DFT results

crystal, system, theory, remark, "log10 of the rate per bond in s⁻¹ (in equilibrium with the gas at 1 bar, 25 °C)"
LaAlO3 with an amorphous structure, "reaction La-O + H2 → La-H + H-O of one molecule with one La-O bond, at one typical 2.5 Å bond of the attacked LaO8 unit, leaving-group O attached to 1 Al and 3 La, its other bonds at 92°, 98° and 104° to this one", transition-state theory on r2SCAN+rVV10, not checked against measurements; a learned potential made the glass; other bonds change too; may be several orders of magnitude too high; the search is unsure in glasses with a metal; leaves out any barrier to the bond's final parting; includes a lasting rearrangement of the glass; no tunnelling or back reaction, -25.4